DFT results

orthorhombic GaAlO3 (Cmc21) by r2SCAN+D3(BJ) → atomic volume 10 Å^3/atom
monoclinic W3Te5S (Cm) by rVV10 → calculated smallest valence-to-conduction band gap at the same k-point 0.935 eV
rhombohedral ordered In0.5Ga0.5N (R-3m) by DFT (r2SCAN) → unit-cell parameter a 3.143 Å, unit-cell parameter c 15.48 Å, density ρ 7.997 g/cm³, average nearest-neighbor distance 2.194 Å, shortest bond length from In to its first coordination sphere 2.298 Å, longest In–X distance (X = first-shell neighbor) 2.298 Å
trigonal Ag2NaKTe2 (P-3m1) by MACE-MPA-0 (machine-learned potential) → lowest q = 0 optical phonon frequency ν_opt (minus sign if imaginary) 39.17 cm^-1
tetragonal InSnCu2Au2 (I4mm) by MACE-MPA-0 (machine-learned potential) → Voigt–Reuss–Hill shear modulus 20.51 GPa, isotropic Young's modulus in the Voigt–Reuss–Hill (VRH) scheme 56.70 GPa, C11 99.69 GPa, C12 62.18 GPa, C13 71.60 GPa, C33 121.8 GPa
trigonal PbGaIO6 (P312) by RPA@r2SCAN → formation energy per atom -1.1 eV atom⁻¹
hexagonal VB2, +3% uniaxial strain along [0001] by DFT-LDA → lowest q = 0 optical phonon frequency ν_opt (minus sign if imaginary) 477.1 cm^-1
rhombohedral Ga3InP2Sb2 (R3m) by DFT-LDA → atomic volume 25 Å^3/atom
tetragonal InCu2Rh3 (P4/mmm) by PBEsol+SOC → density of states N(E) averaged over approximately EF ± 0.2 eV 1.201 states/eV per atom, highest spin moment of any atom 0.617 μB, maximum absolute local orbital moment 0.090 μB
monoclinic Sr2CAs2ClBr (Cm), -1% uniaxial strain along [010] by DFT (PBEsol) → atomic volume 28 Å^3/atom
tetragonal CsCl2 (I4/mmm) by DFT (PBEsol) → ε(0) 9
monoclinic GaAlIn4P2As4 (Cm), +1.5% biaxial strain in the (001) plane by hybrid DFT (HSE06) → calculated smallest valence-to-conduction band gap at the same k-point 0.728 eV, strain energy 5.084 meV/atom, average in-plane normal stress (+ tensile, − compressive) 2.070 GPa